We ran PET-OMAD-S (machine-learned potential) on a (110) slab of HfTa₂C₃ in I4/mmm (6.7 Å slab) and found that its E_surf is 1.74 J/m2.